Simulation summary

| crystal | space group | system | theory | remark | formation energy [eV] |
|---|---|---|---|---|---|
| InMoNb14 | P4/mmm, tetragonal | neutral missing Nb atom (site 1 of 5), 32-atom simulation cell, with respect to the elemental phases | HSE | doubtful: it includes the strain energy of another functional's geometry | 2.74 |
| Al4Ir5Ta | P4/mmm, tetragonal | neutral Ta on the Al site (site 1 of 2), 40-atom simulation cell, with respect to the elemental phases | GGA-PBEsol | doubtful | 1.36 |
| InGaAs2 | I-42m | neutral As-on-Ga antisite (site 1 of 2), 32-atom cell, from the pure elements | GGA-PBEsol | - | 1.90 |
| Zn4Cd2SeTe5 | P1, triclinic | neutral missing Te atom (site 5 of 5), 24-atom simulation cell, with respect to the elemental phases | r²SCAN | - | 2.80 |
| ordered SrCu2As0.5Sb1.5 | P-4m2, tetragonal | neutral missing Cu atom (site 2 of 3), 30-atom simulation cell, with respect to the elemental phases | GGA-PBEsol | - | 0.30 |
| InCuPtHf | F-43m, cubic | neutral B interstitial, 32-atom simulation cell, with respect to the elemental phases | HSE | doubtful: it includes the strain energy of another functional's geometry | 2.36 |
| ZnInF5 | C2/c | neutral In vacancy, 28-atom cell, from the pure elements | BEEF-vdW | doubtful: it includes the strain energy of another functional's geometry | 11.82 |
| NiPt3La4 | Pmm2, orthorhombic | neutral interstitial Ni, 32-atom simulation cell, with respect to the elemental phases | PET-OMat-S (machine-learned potential) | - | 0.27 |
| Cu2AgMg3 | P4/mmm, tetragonal | neutral C interstitial, 24-atom simulation cell, with respect to the elemental phases | r²SCAN | - | 1.63 |
| Sn2Ge4SeTe5 | P1, triclinic | neutral missing Te atom (site 5 of 5), 24-atom simulation cell, with respect to the elemental phases | GGA-PBEsol | - | 1.49 |
| ordered In0.625Ga0.375As | Pm, monoclinic | neutral missing As atom (site 5 of 8), 32-atom simulation cell, with respect to the elemental phases | PET-OMat-S (machine-learned potential) | - | 2.22 |
| BiPd6Mn | P4/mmm, tetragonal | neutral missing Pd atom (next to 4 Bi and 8 Pd), 32-atom simulation cell, with respect to the elemental phases | r²SCAN | - | 0.58 |
| WNb6C2N5 | P1, triclinic | neutral missing Nb atom (site 1 of 6), 28-atom simulation cell, with respect to the elemental phases | r²SCAN | - | 3.94 |
| AgPd6Sb | P4/mmm, tetragonal | neutral O interstitial, 32-atom simulation cell, with respect to the elemental phases | HSE | doubtful: it includes the strain energy of another functional's geometry | 0.98 |
| Zr2CuNaF11 | P-1, triclinic | neutral Ar interstitial, 30-atom simulation cell, with respect to the elemental phases | r²SCAN+rVV10 | doubtful: it includes the strain energy of another functional's geometry | 1.35 |
| Pd9HfSc2 | P4/mmm, tetragonal | neutral missing Pd atom (site 1 of 4), 24-atom simulation cell, with respect to the elemental phases | PET-OMat-S (machine-learned potential) | - | 2.07 |